Crystal	Symmetry	Case	Functional	Remark	Top optical phonon [cm⁻¹]
Y3Cu2Au	P4/mmm, No. 123	-	PET-OMat-S (machine-learned potential)	without LO-TO splitting	152
CoNiCu3	Imm2, No. 44	-	SevenNet-l3i5 (machine-learned potential)	without LO-TO splitting	267
YNiPb	P63/mmc	-	SevenNet-0 (machine-learned potential)	without LO-TO splitting	169
La2FeSn	Pnma, No. 62	-	MACE-MPA-0 (machine-learned potential)	doubtful: it relaxed to a cell whose proportions differ from the given one's by over 8%; without LO-TO splitting	152
KNaLiNiO2	I-4m2, No. 119	-	PBEsol	without LO-TO splitting	669
B4NAsSb2	Amm2, No. 38	-	MACE-MPA-0 (machine-learned potential)	without LO-TO splitting	638
matlockite-type CaFCl	-	(001)-plane biaxial strain: -2.4%	r2SCAN	without LO-TO splitting	364
Ga2Al3O8	C2/m	-	MACE-MPA-0 (machine-learned potential)	without LO-TO splitting	705
LuScO3	R3m, No. 160	-	SevenNet-l3i5+D3(BJ) (machine-learned potential)	without LO-TO splitting	602
Rh2CoSi	I4/mmm, No. 139	-	PET-OMat-S (machine-learned potential)	without LO-TO splitting	277
AlSc4N5	R-3m, No. 166	-	PET-OMat-S (machine-learned potential)	without LO-TO splitting	668
RbKS5	Cm, No. 8	-	r2SCAN	without LO-TO splitting	493
Ti3Cu5Al2	P4/mmm, No. 123	-	EAM (force field)	without LO-TO splitting	279
Y2Fe2In	Cmmm, No. 65	-	PBEsol	without LO-TO splitting	348
YCo2Mg3	P6/mmm, No. 191	-	PBEsol	without LO-TO splitting	449
TiNb2Si2C5	P3m1, No. 156	-	PET-OMat-S (machine-learned potential)	without LO-TO splitting	750
MnCu14Sn	P4/mmm, No. 123	-	MACE-MPA-0 (machine-learned potential)	without LO-TO splitting	235
USn	R-3m, No. 166	+0.8% [0001] uniaxial strain	PBEsol	without LO-TO splitting	147
CsIn2P	I4_1/amd, No. 141	-	MACE-MPA-0 (machine-learned potential)	without LO-TO splitting	119
SnSi5	P3m1	-	GFN1-xTB (tight binding)	without LO-TO splitting	456
C10H10O4Te2	P-1, No. 2	-	rVV10	without LO-TO splitting	3093
Pb4AsSbBr2	P2/m	-	PET-OMat-S (machine-learned potential)	without LO-TO splitting	134
CrNi6P	P4/mmm, No. 123	-	MACE-MPA-0 (machine-learned potential)	without LO-TO splitting	268
Ni2Cu3	Immm	-	PBEsol	without LO-TO splitting	271
Ti6Co5Ir	Immm, No. 71	-	MACE-MPA-0 (machine-learned potential)	without LO-TO splitting	296
MgHg4Zn2S7	Imm2	-	SevenNet-l3i5+D3(BJ) (machine-learned potential)	without LO-TO splitting	360
PbBeZnSe3	P3m1	-	PET-OMat-S (machine-learned potential)	without LO-TO splitting	407
Zr4RuSi4	C2/m, No. 12	-	PET-OMat-S (machine-learned potential)	without LO-TO splitting	409
Hf2FeCu	P4/mmm	-	HSE06	without LO-TO splitting	218
PbBrCl	Cmmm, No. 65	-	rev-vdW-DF2	without LO-TO splitting	213
Mn2Fe3Co2Ni3	P4/mmm, No. 123	-	PET-OMat-S (machine-learned potential)	without LO-TO splitting	279
BaHg4Sb2	C2/m, No. 12	-	MACE-MPA-0 (machine-learned potential)	without LO-TO splitting	117